First-principles data

Q: What does DFT-PBEsol give for the (110) surface of HfFe2Ge (Fm-3m) (12.5 Å film) (remark: doubtful)?
A: The work function is 4.33 eV.

Q: What does r2SCAN+SOC give for the (1 0 0) surface plane of MoV₈ (I4/mmm) (t_film = 17.9 Å)?
A: The work function is 3.74 eV.

Q: What does DFT-r2SCAN give for the (0 0 1) surface plane of LaCaSe₂ (I4₁/amd) (t_film = 8.9 Å) (remark: doubtful)?
A: The work function is 2.19 eV.

Task: estimate the DFT-HSE06 result for the (1 1 1) surface plane of Ni₆Pd₂N (Fm-3m) (t_film = 4.2 Å).
Answer: work function 5.06 eV

Task: estimate the HSEsol result for the (1 1 0) surface plane of V₃AsN (Cmcm) (t_film = 8.8 Å).
Answer: work function 3.95 eV

Q: What does vdW-DF2 give for the (1 0 0) surface plane of ZnPtRhTi (I-4m2) (t_film = 4.0 Å)?
A: The work function is 4.99 eV.

Q: What does DFT-PBEsol give for the (1 0 0) surface plane of ScAsTe (P4/nmm) (t_film = 7.8 Å)?
A: The work function is 4.79 eV.

Q: What does DFT-r2SCAN give for the (1 0 0) surface plane of RuCaP (P4/nmm) (t_film = 12.1 Å)?
A: The work function is 2.96 eV.